tetragonal (P42/nmc) ZrO2 with Ca on 6.25% of the cation sites and compensating vacancies on 3.12% of the O sites (clamped to the polar phase's (001) plane at 0% biaxial strain, in its own lowest orientation, one quasi-random Zr30Ca2O62 cell) was studied in r2SCAN+rVV10 (remark: the tetragonal cell is distorted, and is tetragonal only on average), where its average dynamical charge of Ca, Born (transverse) equals 2.50 e, its average dynamical charge of Zr, Born (transverse) equals 5.37 e and its average dynamical charge of O, Born (transverse) equals -2.68 e.